Calculated properties

When trigonal Zr2IrZn6 [P-3m1, No. 164] is calculated with r2SCAN, the L* is 78, the colour parameter a* is 0.00, the color parameter b* is 1 and the C*_ab is 1.

We ran r2SCAN on monoclinic Y2Mg3Au2 [C2/m, No. 12] and found that its Y 4d orbital occupancy per atom is 2.4, its normalized first moment of the occupied Y 4d projected density of states about E_F is -1.95 eV, its Au 5d orbital occupancy per atom is 9.7 and its normalized first moment of the occupied Au 5d projected density of states about E_F is -5.21 eV.

When magnesiotaaffeite-2N'2S (Mg3BeAl8O16) is calculated with r2SCAN, the ⟨V_Bader⟩(Mg) is 4.9 Å^3, the ⟨V_Bader⟩(Be) is 1.4 Å^3, the ⟨V_Bader⟩(Al) is 3.2 Å^3 and the ⟨V_Bader⟩(O) is 13.4 Å^3.

When orthorhombic Rh2TaGe [Cmcm, No. 63] is calculated with r2SCAN, the DOS(E_F) (with SOC) is 0.33 per eV per atom.

When monoclinic Tl2PaSn2S6 [C2/m, No. 12] is calculated with r2SCAN+rVV10, the ⟨V_Bader⟩(Tl) is 31.5 Å^3, the ⟨V_Bader⟩(Pa) is 19.0 Å^3, the ⟨V_Bader⟩(Sn) is 20.0 Å^3 and the ⟨V_Bader⟩(S) is 29.7 Å^3.

We ran r2SCAN on hexagonal Gd3CuSnS7 [P63, No. 173] and found that its size of the spin moment per gadolinium atom with spin-orbit interaction included is 6.94 Bohr magnetons and its net spin magnetisation including spin-orbit coupling is 6.97 μB per formula unit.

When trigonal Na2RhCuH6 [P-3m1, No. 164] is calculated with r2SCAN, the m_e* is 0.51 m0.

When monoclinic Cs2RbGe2Cl7 [C2/m, No. 12] is calculated with r2SCAN+rVV10, the ⟨V_Bader⟩(Cs) is 39.1 Å^3, the ⟨V_Bader⟩(Rb) is 30.0 Å^3, the ⟨V_Bader⟩(Ge) is 16.2 Å^3 and the ⟨V_Bader⟩(Cl) is 32.9 Å^3.